At the DFT (PBEsol) level, Li2TaSbO6 [R3] shows a lattice constant a of 5.141 Å, a lattice constant c of 13.69 Å, a density of 6.560 g/cm³, a mean distance to the nearest neighbour of 1.968 Å, a shortest distance from O to its first shell of neighbours of 1.954 Å and a longest distance from O to its first shell of neighbours of 2.014 Å. According to DFT (PBE), tin(IV) oxide [P3₁21] has a lattice constant a of 5.460 Å, a lattice constant c of 6.383 Å, a density of 4.556 g/cm³ and a mean distance to the nearest neighbour of 1.971 Å. As measured, SnO2 (tetragonal, P42/mnm) has a density of 7 g/cm³. At the DFT (PBE) level, Hf₂SrBaO₆ [Amm2] shows a lattice constant a of 8.356 Å, a lattice constant b of 5.909 Å, a lattice constant c of 5.909 Å, a density of 7.717 g/cm³ and a mean distance to the nearest neighbour of 2.249 Å. According to DFT (PBE), VWO₄ [Cmmm] has a lattice constant a of 6.644 Å, a lattice constant b of 6.853 Å, a lattice constant c of 2.862 Å, a density of 7.614 g/cm³ and a mean distance to the nearest neighbour of 1.966 Å.